Calculations on a Fe$_{4}$O$_{5}$(001) slab (Cmcm) (O termination above Fe and O, from the bulk band edges) with r2SCAN+U yield an E$_{vac}$ − E$_{CBM}$ of 4.6 eV.
With HSE06 hybrid DFT, we obtain for the (100) surface of Sn6SiO8 (F-43m) (ending in 2 O over Sn, from the bulk band edges) an E$_{vac}$ − E$_{CBM}$ of 3.3 eV.
Calculations on the (-1 1 1) facet of C5H9CdClN2S3 (P-1) (terminated by 3 H, with H beneath, from the bulk band edges) with HSE06 hybrid DFT yield an E$_{vac}$ − E$_{CBM}$ of 1.7 eV.
Calculations on a Sr$_{8}$N$_{4}$S(311) slab (F$\bar{4}$3m) (half a plane of Sr termination above Sr and Sr, from the bulk band edges) with r2SCAN+rVV10 yield an E$_{vac}$ − E$_{CBM}$ of 1.6 eV.
With r2SCAN meta-GGA, we obtain for the (010) surface of Na3Y(CO3)3 (Ama2) (ending in 2 O over 2 O and 2 O, from the bulk band edges) an E$_{vac}$ − E$_{CBM}$ of 1.6 eV.
Calculations on the (100) surface of Na5Al3F14 (P4/mnc) (ending in half a plane of F over 2 Na, from the bulk band edges) with HSE06 hybrid DFT yield an E$_{vac}$ − E$_{CBM}$ of -0.3 eV.
Calculations on a Na$_{3}$Ca$_{3}$InP$_{4}$(10$\bar{1}$0) slab (P6$_{3}$mc) (Ca termination above 2 Na, from the bulk band edges) with HSE06 hybrid DFT yield an E$_{vac}$ − E$_{CBM}$ of 1.1 eV.
With r2SCAN meta-GGA, we obtain for the (001) surface of SrTeO$_{3}$ (strontium tellurite) (P2$_{1}$/c) (O termination above Sr, from the bulk band edges) an E$_{vac}$ − E$_{CBM}$ of 1.2 eV.
Calculations on the (100) surface of ZnSeO3 (Pbca) (ending in O over Se, from the bulk band edges) with r2SCAN meta-GGA yield an E$_{vac}$ − E$_{CBM}$ of 2.9 eV.
With r2SCAN+rVV10, we obtain for a K$_{6}$Na$_{3}$AlSb$_{4}$(0001) slab (P6$_{3}$/mmc) (half a plane of K termination above Na$_{3}$AlSb$_{3}$, from the bulk band edges) an E$_{vac}$ − E$_{CBM}$ of 1.5 eV.
With r2SCAN meta-GGA, we obtain for a Sr$_{2}$RhRuO$_{6}$(10$\bar{1}$4) slab (R$\bar{3}$) (half a plane of O termination above half a plane of O and Sr$_{2}$RhRuO$_{2}$, from the bulk band edges) an E$_{vac}$ − E$_{CBM}$ of 5.1 eV.
Calculations on the (120) surface of Ta2NbO7F (Cmmm) (ending in O over TaO, from the bulk band edges) with r2SCAN meta-GGA yield an E$_{vac}$ − E$_{CBM}$ of 4.7 eV.
Calculations on a C$_{9}$H$_{10}$AgNO$_{2}$(012) slab (P2$_{1}$) (H (out of CNH$_{3}$) termination above CH$_{2}$ (out of Ag$_{2}$C$_{3}$H$_{2}$), half a plane of C, 2 C, CH$_{3}$ (out of CH$_{4}$), CH, 2 H (out of CH$_{2}$), O, 2 H, CNH$_{2}$ (out of CNH$_{3}$) and CH, from the bulk band edges) with HSE06 hybrid DFT yield an E$_{vac}$ − E$_{CBM}$ of 1.3 eV.
Calculations on a Be$_{2}$SnGeP$_{4}$(001) slab (I$\bar{4}$) (half a plane of BeSn termination above 2 P, from the bulk band edges) with HSE06 hybrid DFT yield an E$_{vac}$ − E$_{CBM}$ of 3.2 eV.
Calculations on a CdZn$_{3}$Te$_{4}$(210) slab (P$\bar{4}$3m) (half a plane of Zn termination above Te, from the bulk band edges) with HSE06 hybrid DFT yield an E$_{vac}$ − E$_{CBM}$ of 3.7 eV.
Calculations on a Rb$_{2}$AgCl$_{3}$(100) slab (Pnma) (Rb termination above Cl, from the bulk band edges) with HSE06 hybrid DFT yield an E$_{vac}$ − E$_{CBM}$ of 1.8 eV.